Formula & Theory & Remark & Adsorption free energy in the harmonic approximation at 200 °C and 10 Pa [eV] & Adsorption free energy in the harmonic approximation at 300 °C and 10 Pa [eV] & Adsorption free energy in the harmonic approximation at 400 °C and 10 Pa [eV] \\
\hline
NH$_{3}$ adsorbed on the Al-terminated Ni$_{2}$Al$_{3}$(10-11) surface & RPBE//rev-vdW-DF2 & the same calculation in rev-vdW-DF2 missed its lab check on binding energies & 0.35 & 0.56 & 0.78 \\
ZrBr$_{3}$ on Al-terminated D0₂₃-ZrAl$_{3}$(110) & rev-vdW-DF2 & this method missed its lab check on binding energies & -1.68 & -1.40 & -1.12 \\